Calculated properties

Task: estimate the r2SCAN+rVV10 result for the reaction Al-O-H* + SiH(NMe2)3 → Al-O-SiH(NMe2)2* + HNMe2 (next cycle's ligand exchange; following O-H* + AlMe3 → O-AlMe2* + CH4 and then O-AlMe2* + H2O → O-AlMe(OH)* + CH4 and then O-AlMe(OH)* + H2O → O-Al(OH)2* + CH4; the grafted Al is bonded to one O and one OH of the surface) on α-cristobalite SiO2(101) with 4.9 single silanols per nm² (1.63 nm² cell) (remark: the saddle covers only part of the step; the starting surface has a lower form).
Answer: zero-point correction to the activation barrier (from the adsorbed state) 0.01 eV and zero-point correction to the transition-state energy (relative to the separated reactants) 0.01 eV

Task: estimate the r2SCAN+rVV10 result for the reaction O-AlMe2* + N2O → O-AlMe(OMe)* + N2 (oxidant's insertion; following O-H* + AlMe3 → O-AlMe2* + CH4; the grafted Al is bonded to one O and one OH of the surface) on (0001)-oriented α-Al₂O₃ with a hydroxylated surface, 15.3 bridge-bonded OH per nm² (1.37 nm² cell).
Answer: zero-point correction to the activation barrier (from the adsorbed state) -0.07 eV, zero-point correction to the transition-state energy (relative to the separated reactants) -0.05 eV, zero-point correction to the adsorption energy before reaction 0.02 eV and zero-point correction to the reaction energy (from the separated reactants to the separated products) 0.03 eV